{"compound": "NdPdSn", "space_group": "P-62m", "method": "BEEF-vdW", "ρ [g/cm³]": 8.58, "DOS at the Fermi level [per eV per atom]": 0.37}
{"compound": "AgCuCdSiS₄", "space_group": "I4̄, No. 82", "method": "r²SCAN+rVV10", "ρ [g/cm³]": 4.50, "ΔE vs. competing phases [meV per atom]": 10, "crystal binding energy relative to isolated atoms [eV atom⁻¹]": 3.81}
{"compound": "NbNi₂Se₃", "space_group": "P2₁/m, No. 11", "method": "PBEsol", "ρ [g/cm³]": 6.51, "ΔE vs. competing phases [meV per atom]": 4, "DOS at the Fermi level [per eV per atom]": 0.64}
{"compound": "Ni₂Co(PO₄)₂", "space_group": "P2₁, No. 4", "method": "r²SCAN+U", "ρ [g/cm³]": 4.31, "ΔE vs. competing phases [meV per atom]": 2}
{"compound": "TiGaAl2", "space_group": "P4/mmm", "method": "r2SCAN", "ρ [g/cm³]": 4.66, "ΔE vs. competing phases [meV per atom]": 48, "crystal binding energy relative to isolated atoms [eV atom⁻¹]": 4.07, "DOS at the Fermi level [per eV per atom]": 0.56}
{"compound": "rubidium hexaiodostannate", "space_group": "Fm3̄m, No. 225", "method": "r2SCAN", "ρ [g/cm³]": 4.36, "ΔE vs. competing phases [meV per atom]": 10, "crystal binding energy relative to isolated atoms [eV atom⁻¹]": 2.38}
{"compound": "α-tantalum hemicarbide", "method": "r2SCAN", "ρ [g/cm³]": 15.01, "crystal binding energy relative to isolated atoms [eV atom⁻¹]": 8.49, "DOS at the Fermi level [per eV per atom]": 0.21, "measured": "density = 15.1 g/cm³ (298 K); Ta2C (hexagonal): cohesive energy = 8.58 eV per atom (atomization energy from thermochemical data at 298 K)"}
{"compound": "TbPdSn", "space_group": "P-62m", "method": "r2SCAN", "ρ [g/cm³]": 9.78, "ΔE vs. competing phases [meV per atom]": -84, "DOS at the Fermi level [per eV per atom]": 0.32}
{"compound": "Ga₈BiAs₇", "space_group": "F4̄3m, No. 216", "method": "r2SCAN", "ρ [g/cm³]": 5.63, "ΔE vs. competing phases [meV per atom]": 37, "crystal binding energy relative to isolated atoms [eV atom⁻¹]": 3.18}
{"compound": "InMo6Se4S4", "space_group": "P1", "method": "r²SCAN+rVV10", "ρ [g/cm³]": 6.37, "ΔE vs. competing phases [meV per atom]": 17, "crystal binding energy relative to isolated atoms [eV atom⁻¹]": 4.81, "DOS at the Fermi level [per eV per atom]": 0.45}
{"compound": "thallium gallium telluride", "space_group": "I4/mcm, No. 140", "method": "r2SCAN", "ρ [g/cm³]": 6.92, "ΔE vs. competing phases [meV per atom]": -68, "crystal binding energy relative to isolated atoms [eV atom⁻¹]": 2.82}
{"compound": "NiPdAs", "space_group": "P6̄2m, No. 189", "method": "r2SCAN", "ρ [g/cm³]": 9.64, "ΔE vs. competing phases [meV per atom]": 27, "crystal binding energy relative to isolated atoms [eV atom⁻¹]": 4.18, "DOS at the Fermi level [per eV per atom]": 0.62, "measured": "NiPdAs (majakite): density = 10.5 g/cm³ (calculated from cell, X-ray)"}
{"compound": "ErAgS2", "space_group": "I41md", "method": "r²SCAN+rVV10", "ρ [g/cm³]": 6.67, "ΔE vs. competing phases [meV per atom]": 15}
{"compound": "PtGa₈Ge₃Br₃₂", "space_group": "C2/m, No. 12", "method": "rev-vdW-DF2", "ρ [g/cm³]": 4.10, "ΔE vs. competing phases [meV per atom]": 32}
{"compound": "cubic perovskite europium titanate", "method": "r2SCAN", "ρ [g/cm³]": 6.94, "ΔE vs. competing phases [meV per atom]": 15, "crystal binding energy relative to isolated atoms [eV atom⁻¹]": 6.53, "DOS at the Fermi level [per eV per atom]": 0.26, "measured": "density = 6.952 g/cm³ (perovskite type, X-ray cell volume)"}
{"compound": "Sc₅SiTe₅", "space_group": "C2/m, No. 12", "method": "r2SCAN", "ρ [g/cm³]": 5.07, "ΔE vs. competing phases [meV per atom]": 34, "crystal binding energy relative to isolated atoms [eV atom⁻¹]": 4.59, "DOS at the Fermi level [per eV per atom]": 0.28}